Computed values

CuF₂O₃W in P2₁/m, No. 11; DFT-r2SCAN; me*[010]: 12 mₑ; electron effective mass me* at 3° from a: 19 mₑ
LiLa4AgO8 in Cmmm; DFT-r2SCAN; effective mass of electrons along the crystallographic a axis: 0.81 mₑ; electron mass parallel to the c-axis: 0.82 mₑ
I₂O₄Pb₃Te in Amm2, No. 38; DFT-r2SCAN; effective mass of electrons along the crystallographic a axis: 0.28 mₑ; me*[010]: 0.40 mₑ; electron mass parallel to the c-axis: 1.3 mₑ
Nb₂O₇SrTl₂ in C2/m, No. 12; r2SCAN+rVV10; effective mass of electrons along the crystallographic a axis: 0.39 mₑ; me*[010]: 0.45 mₑ